First-principles data

RPBE//rev-vdW-DF2 gives c-CH2CH2CH2CH2CHCH/Mo(110) (remark: the same calculation in rev-vdW-DF2 missed its lab check) an energy of adsorption (negative = exothermic) of -0.34 eV and a reaction energy of formation from gaseous CH4 and gaseous H2 of 5.69 eV.
scalar-relativistic r²SCAN gives an isolated Kr⁰–In⁰ atom pair (lowest electronic state found, relative to the separated-atom limit) (remark: not checked against measurements) an interaction energy at a separation of 1.3 Å of 63.63 eV, an interaction energy at a separation of 1.4 Å of 44.12 eV, an interaction energy at a separation of 1.5 Å of 30.79 eV, an interaction energy at a separation of 1.6 Å of 21.58 eV, an interaction energy at a separation of 1.8 Å of 10.72 eV and an interaction energy at a separation of 2 Å of 5.393 eV.
ωB97M-V//ωB97X-D3(BJ) gives the gas-phase ligand-exchange reaction AlCl3 + BH3 → AlHCl2 + BH2Cl (remark: not checked against measurements) a reaction enthalpy ΔHr (298 K) of 45.5 kJ mol⁻¹, a free enthalpy of reaction ΔrG at 100 °C and 1 bar of 37.4 kJ mol⁻¹, a free enthalpy of reaction ΔrG at 200 °C and 1 bar of 35.3 kJ mol⁻¹, a free enthalpy of reaction ΔrG at 300 °C and 1 bar of 33.1 kJ mol⁻¹ and a free enthalpy of reaction ΔrG at 400 °C and 1 bar of 31.0 kJ mol⁻¹.
harmonic transition-state theory on optB88-vdW//rev-vdW-DF2 gives the reaction Al(N(CH3)2)2(acac)* → Al(N(CH3)2)2* + acac* on Al/Ir-terminated IrAl(110) (acac: acetylacetonate) (remark: the same calculation in rev-vdW-DF2 missed its lab check on barriers; the saddle has no imaginary mode on a rigid slab; the barrier may be too low, as DFT didn't follow the whole path) a base-10 logarithm of the forward reaction rate constant in s⁻¹ at 200 °C of 5.7, a base-10 logarithm of the forward reaction rate constant in s⁻¹ at 300 °C of 7.4, a base-10 logarithm of the forward reaction rate constant in s⁻¹ at 400 °C of 8.6, a lg(k_rev/s⁻¹) at 300 °C, site-normalised, unit coverages of 8.2 and a log₁₀ of the surface reaction probability per collision from the gas phase at 300 °C of 0.0.
rev-vdW-DF2 with HSE06 band edges gives interstitial Si in rutile MgF2 (space group P42/mnm) (with the pure elements as reservoirs) (remark: a lower state may be missing; an unsure finite-size correction; the guest may have taken a host atom's site; not checked against measurements) a midgap formation energy of 3.92 eV and a most stable charge state with the Fermi level at midgap of 2 e.
r²SCAN+rVV10 predicts that the reaction N-H* + TiCl4 → N-TiCl3* + HCl (first ligand exchange) on AlN (10-10) surface, NH2:Al = 1:1 and H:N = 1:1 in the top layer, NH2 on Al and H on N (periodic surface cell, 0.93 nm²) (remark: not checked against measurements; other bonds change too) has a ΔE_rxn from the separated reactants to the separated products of -0.58 eV, a reaction energy to the adsorbed product state, referenced to the separated reactants, before desorption of -2.23 eV and an energy needed to release the adsorbed product into the gas phase of 1.65 eV.
hybrid DFT (HSE06) gives Mg replacing Hf in zircon-type HfSiO4 (each chemical potential set to the energy per atom of the pure element) (remark: a hybrid suits this metal reservoir poorly; not checked against measurements) a midgap formation energy of 4.34 eV, a most stable charge state with the Fermi level at midgap of -2 e, a formation energy (charge 0, Fermi level at VBM) of 9.20 eV and a formation energy (charge -2, Fermi level at VBM) of 11.55 eV.
optB88-vdW//rev-vdW-DF2 gives the reaction HCOOH* → HCO* + OH* on Ru(0001) precovered with 1.3 (EtCp) per nm² (cell cross-section 1.59 nm^2) (remark: not checked against measurements; an adsorbed state may be short-lived) a surface reaction energy ΔE, each adsorbate in its own cell of -0.62 eV.
r²SCAN+rVV10//rev-vdW-DF2 gives scission of chemisorbed SiBr into Br and Si adatoms on Si-terminated Mo3Si(110) (remark: not checked against measurements) a surface reaction energy ΔE, each adsorbate in its own cell of -0.21 eV.
HSE06-D3(BJ)//r²SCAN+rVV10 gives the reaction Sr* + F* + SiH4(g) → SrH* + SiH3F(g) at a top Sr atom (originally bonded to 7 F) on SrF2(111) facet (1.29 nm^2 surface supercell) (remark: not checked against measurements) a ΔE_uptake of the ligand of 1.30 eV.
r²SCAN+rVV10 predicts that a rearranged form of fluorinated β-Ga2O3(010), with terminal F and bridging F, after replacing 4.4 O per nm² by 2 F each (1.37 nm^2 surface supercell) (remark: a rebuilt layer, which a real surface needn't reach; from a provisional projection) has a mean F-Ga ICOHP for added F bonded to 2 Ga of -4.44 eV and an ICOBI-derived mean bond order of F–Ga bonds formed by added F having 2 Ga in the first coordination shell of 0.38.
transition-state theory on rev-vdW-DF2//r²SCAN+rVV10 (no better than guessing on published processes) gives the initial uptake of MoO2Cl2 after the inhibitor butanal (100 Pa; a full layer wherever it stays) on bare Mo(110) versus hydroxylated monoclinic ZrO2(-111), with 4.5 bridging OH per nm² (precursor at 10 Pa) (remark: this method missed its lab check on sticking probabilities; first steps on ideal surfaces, not a film's selectivity; the limits are for a further step that takes 1 s or no time; this approach missed its lab check on selectivity; uptake on Mo(110) is rough; uptake on ZrO2 is rough) a lower bound on log10(r_uptake on Mo(110) / r_uptake on ZrO2) at 550 °C of -11.9 and a maximum log10 ratio of uptake rates, Mo(110) over ZrO2, at 550 °C (upper bound) of -10.3.